Simulation summary

Formula & System & Method & Remark & Result \\
\hline
HfO2(001) (monoclinic, aminated, 3.8 bridging NH2 + 3.8 bridging OH per nm²) & C atom (in C5H7O2; bonded to 3 H and C; one of 2 alike) of reacted acetylacetone (enol) (split into C5H7O2 (on Hf) and H (on N)), adsorbate coverage of 0.95 per nm² & HSE06 ΔSCF on r2SCAN+rVV10 geometries & its lab check passed, but had no case like this; the surface is metastable, as it has a lower form; other products may be lower & C 1s core-electron binding energy (CEBE) from the adsorbate-free substrate's vacuum level on a scale anchored to one measured line 290.10 eV \\
Si–Ge bond cleavage in SiH2(GeH3)-GeH3 (a cluster model of SiGe) by HF2⁻ in aqueous solution & associative pathway, 3 additional explicit waters, etchant concentration 1 mol/L & PBE0-D3(BJ)/SMD//B3LYP-D4 & this method missed its lab check; no saddle was found, so a constrained structure stands in for it & Gibbs free energy change ΔG on going from the separated reactants to the second TS (Si–Ge scission) at 25 °C 87.0 kJ mol⁻¹ \\
pair of neutral Ir and Tl atoms in vacuum & lowest electronic state found, relative to the separated-atom limit & scalar-relativistic Hartree-Fock & not checked against measurements & two-body interaction energy at 1 Å separation 365.3 eV; two-body interaction energy at 1.1 Å separation 235.5 eV \\
reaction chd* → cyclo[CH2CHCHCHCHCH]* + H* on Si-terminated C49-TiSi2(021) (axes a < c < b) & chd: 1,3-cyclohexadiene & RPBE//rev-vdW-DF2 & not checked against measurements; the surface itself rearranges & reaction energy for separately adsorbed reactants and products 0.29 eV \\